{"formula": "cubic K3Sb", "sg": "Fm-3m", "case": "temperature: 600, bands: hse06, doping: 21", "xc": "Boltzmann transport at a constant relaxation time (r²SCAN's bands fitted to HSE06's, with spin-orbit coupling)", "(S²σ)_max for electron doping (CRTA, τ = 10 fs, T = 600 K) [μW/(cm K²)]": 4.2, "doping-optimised n-type power factor along the most favourable axis at 600 K for a 10 fs scattering time [μW/(cm K²)]": 4.2, "n-type PF_best/PF_worst at 600 K and the optimal doping for the best axis": 1.0, "CRTA Seebeck coefficient α at a p-type doping level of 10²¹ cm⁻³ and 600 K [μV/K]": 206, "hole conductivity effective mass at p = 10²¹ cm⁻³ and 600 K [m_0]": 4.59, "Fermi surface complexity factor at a hole concentration of 10²¹ cm⁻³ and 600 K": 1.2}
{"formula": "hexagonal WSi2", "sg": "P6222", "xc": "Boltzmann transport at a constant relaxation time (r²SCAN's bands fitted to HSE06's, with spin-orbit coupling)", "(S²σ)_max for electron doping (CRTA, τ = 10 fs, T = 600 K) [μW/(cm K²)]": 66.3, "doping-optimised n-type power factor along the most favourable axis at 600 K for a 10 fs scattering time [μW/(cm K²)]": 72.4, "p-type PF_max (600 K, τ = 10 fs) [μW/(cm K²)]": 31.0, "p-type PF_max (best axis, 600 K, τ = 10 fs) [μW/(cm K²)]": 70.6, "thermopower of the undoped material at 600 K [μV/K]": -31, "transport effective mass of electrons for n = 10²⁰ cm⁻³ at 600 K [m_0]": 0.51}
{"formula": "pyrite-type PtP2", "xc": "Boltzmann transport at a constant relaxation time (r²SCAN's bands fitted to HSE06's, with spin-orbit coupling)", "(S²σ)_max for electron doping (CRTA, τ = 10 fs, T = 600 K) [μW/(cm K²)]": 61.2, "doping-optimised n-type power factor along the most favourable axis at 600 K for a 10 fs scattering time [μW/(cm K²)]": 61.2, "p-type PF_max (600 K, τ = 10 fs) [μW/(cm K²)]": 72.0, "p-type PF_max (best axis, 600 K, τ = 10 fs) [μW/(cm K²)]": 72.0, "conductivity effective mass m*c at 600 K for an electron concentration of 10²¹ cm⁻³ [m_0]": 1.19, "thermopower at 600 K for electron doping of 10²¹ cm⁻³ within the constant scattering time approximation [μV/K]": -161}
{"formula": "orthorhombic HgCl2", "sg": "Cmce, orthorhombic", "case": "temperature: 600, bands: hse06, doping: 21", "xc": "Boltzmann transport at a constant relaxation time (r²SCAN's bands fitted to HSE06's, with spin-orbit coupling)", "(S²σ)_max for electron doping (CRTA, τ = 10 fs, T = 600 K) [μW/(cm K²)]": 8.5, "doping-optimised n-type power factor along the most favourable axis at 600 K for a 10 fs scattering time [μW/(cm K²)]": 9.8, "n-type PF_best/PF_worst at 600 K and the optimal doping for the best axis": 1.4, "CRTA Seebeck coefficient α at a p-type doping level of 10²¹ cm⁻³ and 600 K [μV/K]": 192, "hole conductivity effective mass at p = 10²¹ cm⁻³ and 600 K [m_0]": 2.55, "Fermi surface complexity factor at a hole concentration of 10²¹ cm⁻³ and 600 K": 2.3}